Computed values

formula	space group	theory	remark	orbital moment of the most magnetic element [μB]
MnCoSi	P63/mmc	DFT-r2SCAN	doubtful	0.004